crystal; system; theory; remark; log10 of the fractional coverage of physisorbed or chemisorbed intact molecules in equilibrium with the gas at 250 °C, not counting reactions
amorphous HfO2 with 6.7 OH per nm²; "tris(cyclopentadienyl)lanthanum adsorbed on a full inhibitor layer of (dimethylamino)trimethylsilane (bound by SiMe3(NMe2) + H* → SiC3H9* + C2H7N; 2.5 per nm²), less one molecule per cell,, 1.19 nm² cell, gas at 10 Pa"; transition-state theory on HSE06-D3(BJ)//r2SCAN+rVV10; "not checked against measurements; one patch of a glass that a learned potential made; with estimated vibrations"; -1.1